DFT results

According to r²SCAN, Bi2RuFeO6 (R3, no. 146) (+0.8% axial strain in the [0001] direction) has an average lateral strain of -0.184 %. At the GGA-PBEsol level, Hg3SeTe2 (P3m1) (-1.2% uniaxial strain along [0001]) shows an average lateral strain of 0.360 %. At the GGA-PBE level, Cd5S2SeTe2 (I-4m2, no. 119) (-1.2% axial strain in the [001] direction) shows an average lateral strain of 0.476 %. At the GGA-PBEsol level, Mn3NiN (Pm-3m, no. 221) (-1.5% axial strain in the [001] direction) (remark: doubtful) shows an average lateral strain of 0.411 %. According to PBE+D3(BJ), CdHgBr2I2 (P-4m2, no. 115) (-0.5% axial strain in the [110] direction) has an average lateral strain of 0.232 %. According to LDA, Zn8S7Se (P3m1) (+1% uniaxial strain along [0001]) has an average lateral strain of -0.245 %. At the GGA-PBEsol level, Hg2STe (P-4m2) (+1% uniaxial strain along [001]) shows an average lateral strain of -0.413 %. At the GGA-PBEsol level, Co5Pd (R32, no. 155) (-1% axial strain in the [1-100] direction) shows an average lateral strain of 0.330 %.